Simulation summary

r2SCAN+rVV10 gives the reaction [C6H6N]* + GaMe3 → Me* + [C6H6N]GaMe2 (GaMe3 = trimethylgallium) at a full inhibitor layer of aniline (bound by aniline + OH* → C6H6N* + H2O; 4.5 per nm²), less one molecule per cell, on amorphous Al₂O₃ with 7.2 OH per 100 Å² of surface (1.11 nm² cell) (remark: an unconfirmed saddle; one patch of a glass that a learned potential made; the slab has a lower form) a r‡(Ga–N) for the reacting atoms of 2.08 angstrom, a r‡(C–Al) for the reacting atoms of 2.20 angstrom, a r‡(Ga–C) for the reacting atoms of 2.20 angstrom and a r‡(N–Al) for the reacting atoms of 1.88 angstrom.